Calculated properties

Formula; Symmetry; System; Functional; Remark; Result
(001) Ca3InN3 surface; Cmcm; 12.5 Å film; r2SCAN; -; EA 3.0 eV
Rh2CuAl8; C2/m; -; PET-MAD-S 1.6 (machine-learned potential); -; atomic volume 15 Å^3/atom
Cd7S4Se2Te; R3m; neutral antisite S on the Se sublattice (site 2 of 2), 42-atom cell, from the pure elements; SOGGA; doubtful: it includes the strain energy of another functional's geometry; E_f -0.1 eV
HfSbS4; C2/m; -; PET-MAD-S 1.6 (machine-learned potential); doubtful: it includes the strain energy of another functional's geometry; enthalpy of formation -1.0 eV/atom
Zn8AlGa; C2/m; -; r2SCAN-L; doubtful: it includes the strain energy of another functional's geometry; enthalpy of formation 0.1 eV/atom
Pt3TeSSe4; P3; -; HSE06; -; near-Fermi-level density of states (DOS, window half-width ≈ 0.4 eV) 0.125 states/eV per atom
Cd2Sn2PSb3; C2; Pb incorporated on the Sn sublattice, 1 in 8; r2SCAN+rVV10; -; calculated energy separation between the highest filled and lowest empty states 0.000 eV
KLi6IrO6; R-3m; neutral interstitial O, 28-atom cell; PBEsol; -; "near-Fermi-level density of states (DOS, window half-width ≈ 0.4 eV) 0.291 states/eV per atom; spin polarization near the Fermi level -61.95 %; total spin magnetic moment of the cell 4 Bohr magnetons; maximum local spin moment 1.044 Bohr magnetons"
α-tantalum hemicarbide; P-3m1; -; optPBE-vdW; -; near-Fermi-level density of states (DOS, window half-width ≈ 0.4 eV) 0.285 states/eV per atom
(001) orthorhombic perovskite barium hafnium sulfide surface; -; 13.8 Å film; HSE06; -; calculated E_g 2.0 eV
(110) thortveitite-type cobalt pyroarsenate surface; -; 5.0 Å film; HISS; -; IP 8.8 eV
Rh4PtAl5; P4/mmm; neutral Al vacancy (site 2 of 3), 40-atom cell, from the pure elements; rev-vdW-DF2; doubtful: it includes the strain energy of another functional's geometry; E_f 1.7 eV
InAl3P2As2; P-4m2; neutral antisite As on the P sublattice, 32-atom cell, from the pure elements; PBEsol; -; E_f 0.2 eV
RuRh2NiAl4; Amm2; Li incorporated on the Ni sublattice, 1 in 4; HSE06; -; near-Fermi-level density of states (DOS, window half-width ≈ 0.4 eV) 0.220 states/eV per atom
TiSn3S3Se5; Pm; sheet, 2 layers; r2SCAN+D3(BJ); -; calculated smallest valence-to-conduction band gap at the same k-point 0.591 eV
Nb2WGe2; P4/mbm; -; revTPSS; -; near-Fermi-level density of states (DOS, window half-width ≈ 0.4 eV) 0.622 states/eV per atom